DFT results

tetragonal intermetallic PdGa<sub>4</sub>Al [No. 140], neutral Ga on the Pd site, 24-atom cell, from the pure elements / PET-OMAD-S (machine-learned potential) / ΔE<sub>f</sub>: 2.39 eV